First-principles data

* single interstitial Co atom in a-Hf2Si2O5N2, q = -1, average of the lowest-energy sites of the cells: DFT-r2SCAN (remark: this method missed its lab check; a learned potential made the glass) nearest-neighbour distance from Co 2.02 angstrom
* hexagonal gallium nitride, vacancy–Ge complex (V_{N}–Ge_{Ga}), charge +1, spin 1/2, about C3v symmetry, nucleus: N with 4 Ga at 1.94 to 1.96 Å, 4.56 Å from the atom with the most spin, mean of 6 alike: PBEsol on HSE06 geometries ¹⁴N isotropic hyperfine coupling constant 1.24 MHz, axial part b of the ¹⁴N hyperfine interaction (A∥ = a_iso + 2b) 0.23 MHz, quadrupolar coupling constant C_Q for nitrogen-14 -0.06 MHz, net spin within the atom's Voronoi cell 0.005 electrons